Q: What does r2SCAN meta-GGA give for KCuPdF6 (P2)?
A: The formation energy is -1.95 eV per atom.